First-principles data

short-circuited V(001)/KNbO₃(001)/V(001) capacitor with a tetragonal P4mm film, thickness 17 cation planes, terminated by NbO₂, body-centered cubic vanadium strained to match the ferroelectric, abrupt junctions, single-domain state; PBEsol on r²SCAN+rVV10 geometries (remark: the same calculation in HSE06 missed its lab check; the electrode is strained by up to 5.8%; sensitive to spin; carriers spilled into the film in r2SCAN+rVV10, so barriers and fields reflect a pinned band edge, not the interface); n-type Schottky barrier with polarisation pointing away from the interface 0.34 eV; electron Schottky barrier height with polarization pointing toward the interface -0.34 eV; p-type Schottky barrier with polarisation pointing away from the interface 1.20 eV; Schottky barrier for holes ΦBp (P toward the contact) 1.89 eV
amorphous SiO₂ surface with an OH density of 4.1 nm⁻², MoOCl4 adsorbed on a full inhibitor layer of acetic acid (bound by AcOH + OH* → C2H3O2* + H2O; 3.4 per nm²), slab cell with a surface area of 1.45 nm²; rev-vdW-DF2//r²SCAN+rVV10 (remark: not checked against measurements; one patch of a glass that a learned potential made; the slab has a lower form); energy of molecular adsorption, with negative values meaning bound -0.85 eV